Simulation summary

When the net deposition reaction MoCl4 (g) + 4 SiH3N(CH3)2 (g) -> MoSi2 (s) + 4 CH3NCH2 (g) + 2 SiCl2 (g) + 8 H2 (g) is calculated with ωB97M-V with measured sublimation enthalpies and rev-vdW-DF2's formation energy of the solid (remark: this method missed its lab check), the reaction enthalpy at 298 K is 3.11 eV.
We ran ωB97M(2) with measured sublimation enthalpies and rev-vdW-DF2's formation energy of the solid on the reaction Co(iPr-amd)2(g) + 2 SiH4(g) → CoSi2(s) + 2 HiPr-amd(g) + 3 H2(g) (HiPr-amd: N,N'-diisopropylacetamidine, iPr-amd: N,N'-diisopropylacetamidinate) (remark: the same calculation in ωB97M-V missed its lab check) and found that its reaction enthalpy at 298 K is -2.73 eV.
We ran ωB97M(2) with measured sublimation enthalpies on the reaction Pt(acac)2(g) + 3/4 CH3CH(CH3)OH(g) → Pt(s) + 7/4 Hacac(g) + 3/4 CH3C(CH3)O(g) + 3/8 C2H4(g) + 1/2 CO(g) (Hacac: acetylacetone (enol), acac: acetylacetonate) (remark: the same calculation in ωB97M-V missed its lab check) and found that its reaction enthalpy at 298 K is -0.46 eV.